DFT results

chalcopyrite Ga₀.₅Al₀.₅As was studied in DFT (r2SCAN), where its V/N equals 22.8 Å3/atom. Within r²SCAN+rVV10, ZrS₂I₂ (C2/m, no. 12) is found to have a shortest S–S distance of 2.06 Å, a shortest Zr–S bond length of 2.59 Å and a shortest Zr–I bond length of 2.94 Å. InYSe₂ (R3m, no. 160) was studied in r²SCAN+rVV10 and r²SCAN, where its maximum thickness-shear-mode (TSM) coupling coefficient k² equals 2.6 %, its maximum effective transverse piezoelectric coefficient e31,f equals 0.56 C m⁻² and its maximum energy harvesting figure of merit equals 0.74 GPa. Hole-type charge carriers in ordered MgTe₀.₂Se₀.₈ (I4̄m2, no. 119) was studied in HSE06 + spin-orbit coupling, where its thermopower at 300 K for a doping level of 1e+18 cm⁻³ equals 628 μV/K, its thermopower at 300 K for a doping level of 1e+19 cm⁻³ equals 431 μV/K, its thermopower at 300 K for a doping level of 1e+20 cm⁻³ equals 241 μV/K and its thermopower at 300 K for a doping level of 1e+21 cm⁻³ equals 66 μV/K. Within HSE06 + spin-orbit coupling, hole-type charge carriers in BaB₂S₄ (Cc, no. 9) is found to have a maximum PF/τ at 300 K of 15 ×10¹⁰ W/(m K² s), a maximum PF/τ at 600 K of 22 ×10¹⁰ W/(m K² s) and a maximum PF/τ at 900 K of 22 ×10¹⁰ W/(m K² s). Within DFT (r2SCAN), Ti₂CrNa₂Se₆ (P1̄, no. 2) is found to have a gravimetric heat capacity at constant volume (298 K) of 0.389 J/(g K). HgCu₂GeSe₂S₂ (C2, no. 5) was studied in DFT (r2SCAN), where its average self-force constant of Cu equals 60 N/m, its average self-force constant of Hg equals 64 N/m, its average self-force constant of Ge equals 200 N/m, its average self-force constant of Se equals 128 N/m and its average self-force constant of S equals 140 N/m. The Al 2p core level of δ-Ni2Al3 (P-3m1) (reference: aluminium, in space group 225) was studied in DFT (r2SCAN), where its EB referred to the Fermi level equals 72.12 eV, its XPS binding energy shift equals -0.58 eV, its initial-state contribution to the binding energy shift equals -0.94 eV and its screening contribution to the core-level shift equals 0.36 eV. Sr₂Zn₃P₂O₁₄Te₂ (P2₁/c, no. 14) was studied in DFT (r2SCAN) (remark: has imaginary modes), where its softest phonon mode frequency (negative if unstable) equals -66 1/cm, its frequency of the highest phonon mode equals 1127 1/cm and its frequency of the uppermost LO branch as q → 0 equals 1127 1/cm. Holes in C16H16CdO10S (C2) was studied in r²SCAN + spin-orbit coupling (remark: The holes are so heavy that they may hop rather than move in bands, which the calculation assumes), where its maximum PF/τ at 300 K equals 3.6 ×10¹⁰ W/(m K² s), its maximum PF/τ at 600 K equals 3.1 ×10¹⁰ W/(m K² s) and its maximum PF/τ at 900 K equals 2.4 ×10¹⁰ W/(m K² s). Ba3Te2O9 (P63/mmc) (at 300 K) was studied in DFT (r2SCAN), where its phonon frequency at 50% of cumulative κ_lat (grain size 100 nm) equals 70 1/cm and its phonon frequency at 90% of cumulative κ_lat (grain size 100 nm) equals 331 1/cm. Hole-type charge carriers in ZnSrBaAs₂ (Cmc2₁, no. 36) was studied in HSE06 + spin-orbit coupling, where its maximum S²σ/τ at 300 K for abs(S) ≥ 100 μV/K equals 5.4 ×10¹⁰ W/(m K² s). type-II clathrate Si (Fd-3m) (at 300 K) was studied in DFT (r2SCAN), where its phononic part of the thermal conductivity equals 61 W/m-K, its κL (isotopically pure) equals 63 W/m-K, its lattice thermal conductivity at a grain size of 100 nm equals 11 W/m-K, its lattice contribution to the thermal diffusivity equals 43 mm²/s, its CV equals 1.43 MJ/(m³ K) and its heat-capacity-weighted relative anharmonic linewidth (% of phonon frequency) equals 0.23. In experiments on Si (diamond, Fd-3m), the thermal conductivity is 148 W/(m K). Within hybrid DFT (HSE06), Ca3ZrSi2O9 (P21/c) is found to have an ion-clamped dielectric constant of 3.00, an index of refraction of 1.73, a linear birefringence of 0.025, a below-gap reflectance of 0.072 and an αe of 18.7 Å³ per formula unit. As measured, it has a refractive index of 1.67 (baghdadite, at 589 nm, greatest principal value). Ga₅As₃S₃ (Pmm2, no. 25) was studied in DFT (r2SCAN), where its powder SHG coefficient equals 32.6 pm/V, its largest nonlinear optical coefficient d with fundamental and second harmonic polarised in the same direction equals 46.1 pm/V and its Miller δ equals 0.099 pm/V. Within r²SCAN+U and HSE06, Ca₃Mn(SO₄)₂(OH)₆·3H₂O (P6₃/mmc, no. 194) is found to have a frequency ω of the strongest infrared-active mode of 3513 1/cm, an IR intensity of the most intense mode of 5390 km/mol, a total infrared intensity of 27748 km/mol and an ωLO,max of 3610 1/cm. Within DFT (r2SCAN), ordered Mg₀.₅Zn₀.₅S (I4̄2d, no. 122) is found to have a root-mean-square displacement of Mg along one axis at 0 K of 0.059 Å, a root-mean-square displacement of Zn along one axis at 0 K of 0.048 Å and a root-mean-square displacement of S along one axis at 0 K of 0.052 Å. MgBa₂B₆O₁₂ (R3̄, no. 148) (at 300 kelvin) was studied in DFT (r2SCAN), where its lattice thermal conductivity κL of an individual 100 nm crystallite along the a axis equals 2.4 W/m-K, its b-axis lattice thermal conductivity of a single 100 nm grain equals 2.4 W/m-K and its c-axis lattice thermal conductivity of a single 100 nm grain equals 1.4 W/m-K. ULi₇O₆ (R3, no. 146) was studied in r²SCAN+U, where its frequency of the highest phonon mode equals 768 1/cm, its frequency of the uppermost LO branch as q → 0 equals 740 1/cm, its average phonon frequency ⟨ω⟩ equals 386 1/cm, its Debye temperature from the mean lattice vibrational frequency equals 740 K, its largest phonon band gap equals 36 1/cm and its phonon zero-point energy EZP equals 71.7 meV per atom. Within r²SCAN+rVV10, RhSeF (P3m1) (at 600 K) is found to have a cubic anharmonic force as a percentage of the harmonic force at classical thermal displacements of 22, a percent 4-phonon contribution to τ⁻¹ of heat-carrying phonons of 9 and a coherences' conductivity κC as a percentage of total lattice thermal conductivity of 1. Within DFT (r2SCAN), CuCdAlS3 (Cm) (remark: signs depend on the cell's orientation) is found to have a piezoelectric modulus e11 of 0.38 C m⁻², a piezoelectric modulus e12 of -0.14 C m⁻², a piezoelectric modulus e13 of -0.15 C m⁻², a piezoelectric modulus e15 of -0.08 C m⁻², a piezoelectric modulus e24 of 0.18 C m⁻² and a piezoelectric modulus e26 of -0.15 C m⁻². Ti₃O (P3̄1c, no. 163) (at 300 kelvin) was studied in DFT (r2SCAN), where its cubic anharmonic force as a percentage of the harmonic force at classical thermal displacements equals 14 and its percent 4-phonon contribution to τ⁻¹ of heat-carrying phonons equals 2. Sr4CoMn2O9 (P1) was studied in r²SCAN+U, where its r.m.s. amplitude of vibration of strontium parallel to the a axis at 298 K equals 0.083 Å, its root-mean-square displacement of strontium atoms along b at 298 K equals 0.078 Å, its rms displacement of Sr along c at 298 K equals 0.078 Å, its r.m.s. amplitude of vibration of cobalt parallel to the a axis at 298 K equals 0.062 Å, its root-mean-square displacement of cobalt atoms along b at 298 K equals 0.117 Å and its rms displacement of Co along c at 298 K equals 0.126 Å. Within r²SCAN+rVV10, Cd3BeTe4 (I-42m) is found to have a frequency of the highest phonon mode of 429 1/cm, a frequency of the uppermost LO branch as q → 0 of 429 1/cm, an average phonon frequency ⟨ω⟩ of 142 1/cm, a Debye temperature from the mean lattice vibrational frequency of 272 K, a largest phonon band gap of 235 1/cm and a phonon zero-point energy EZP of 26.3 meV per atom.